Simulation summary

formula; space group; functional; result
orthorhombic L-cysteine (C3H7NO2S); -; r²SCAN+rVV10; average electron effective mass 2.40 m0
tetragonal Y3Ni2Ag; P4/mmm; r2SCAN; "volume-specific absorption cross-section σ_abs/V of a small sphere in H₂O (400–700 nm) 26 μm²/μm³; volume-specific absorption cross-section σ_abs/V of a small sphere in H₂O (700–1350 nm) 8.3 μm²/μm³"